DFT results

According to DFT-LDA, tin-doped HfO2, antipolar orthorhombic phase (Pbca), dopant concentration 6.25% of cation sites (epitaxially strained to the (111) plane of the polar phase at -2% biaxial strain, in its own lowest-energy orientation, single Hf30Sn2O64 SQS) (remark: not checked against measurements) has an energy relative to the polar Pca21 film of -26.2 meV per formula unit.
At the GGA-PBEsol level, orthorhombic antipolar Hf0.5Zr0.5O2 (space group No. 61, Pbca) containing barium on 3.12% of its cation sites and charge-balancing oxygen vacancies on 1.56% of its O sites (epitaxially strained to the (111) plane of the polar phase at -1% biaxial strain, in its own lowest-energy orientation, single Zr16Hf15BaO63 SQS) (remark: not checked against measurements) shows an energy relative to the polar Pca21 film of -19.4 meV per formula unit.
At the DFT-LDA level, HfO2 (polar orthorhombic, No. 29) doped with La and Nb on 6.25% and 6.25% of the cation sites respectively (epitaxially strained to the (001) plane of the polar phase at -2% biaxial strain, in its own lowest-energy orientation, single Hf28La2Nb2O64 SQS) (remark: not checked against measurements) shows an energy relative to the polar Pca21 film of -23.5 meV per formula unit.
At the DFT-LDA level, polar orthorhombic (Pca21) HfO2 with Ce on 12.5% of the cation sites (clamped to the polar phase's (001) plane at 0% biaxial strain, in its own lowest orientation, one quasi-random Hf28Ce4O64 cell) (remark: not checked against measurements) shows an energy relative to the polar Pca21 film of 0.0 meV per formula unit.
At the r²SCAN level, tetragonal (P42/nmc) ZrO2 with uncompensated vacancies on 3.12% of the O sites (clamped to the polar phase's (001) plane at -2% biaxial strain, in its own lowest orientation, Zr32O62 cell) (remark: the same calculation in r2SCAN+rVV10 missed its lab check) shows an energy relative to the polar Pca21 film of 10.8 meV per formula unit.
At the GGA-PBEsol level, HfO2 (polar orthorhombic, No. 29) doped with Y and Nb on 6.25% and 6.25% of the cation sites respectively (epitaxially strained to the (001) plane of the polar phase at +2% biaxial strain, in its own lowest-energy orientation, single Hf28Y2Nb2O64 SQS) (remark: not checked against measurements) shows an energy relative to the polar Pca21 film of -11.2 meV per formula unit.
At the r2SCAN+rVV10 level, tetragonal (P42/nmc) HfO2 with Er on 6.25% of the cation sites and compensating vacancies on 1.56% of the O sites (clamped to the polar phase's (111) plane at 0% biaxial strain, in its own lowest orientation, one quasi-random Hf30Er2O63 cell) (remark: this method missed its lab check; the tetragonal cell is distorted, and is tetragonal only on average) shows an energy relative to the polar Pca21 film of 39.9 meV per formula unit.
According to r2SCAN+rVV10, m-phase Hf0.5Zr0.5O2 with P21/c symmetry (epitaxially strained to the (011) plane of the polar phase at -1% biaxial strain, in its own lowest-energy orientation, single Hf16Zr16O64 SQS) (remark: not checked against measurements) has an energy relative to the polar Pca21 film of 16.7 meV per formula unit.
According to r²SCAN, monoclinic P21/c Hf0.5Zr0.5O2 with 6.25% cation-site Sr doping and 3.12% of O sites vacant for charge compensation (epitaxially strained to the (111) plane of the polar phase at 0% biaxial strain, in its own lowest-energy orientation, single Hf15Zr15Sr2O62 SQS) (remark: not checked against measurements; the monoclinic phase is strongly distorted) has an energy relative to the polar Pca21 film of 43.9 meV per formula unit.
According to r2SCAN+rVV10, tetragonal (P42/nmc) ZrO2 with Er on 6.25% of the cation sites and compensating vacancies on 1.56% of the O sites (clamped to the polar phase's (111) plane at -2% biaxial strain, in its own lowest orientation, one quasi-random Zr30Er2O63 cell) (remark: this method missed its lab check) has an energy relative to the polar Pca21 film of -17.9 meV per formula unit.
According to DFT-LDA, orthorhombic antipolar HfO2 (space group No. 61, Pbca) containing magnesium on 6.25% of its cation sites and charge-balancing oxygen vacancies on 3.12% of its O sites (epitaxially strained to the (111) plane of the polar phase at -2% biaxial strain, in its own lowest-energy orientation, single Hf30Mg2O62 SQS) (remark: not checked against measurements) has an energy relative to the polar Pca21 film of -25.3 meV per formula unit.
According to r²SCAN, monoclinic (P21/c) ZrO2 with La on 6.25% of the cation sites and Nb on 6.25% of the cation sites (clamped to the polar phase's (001) plane at -2% biaxial strain, in its own lowest orientation, one quasi-random Zr28La2Nb2O64 cell) (remark: not checked against measurements) has an energy relative to the polar Pca21 film of -22.6 meV per formula unit.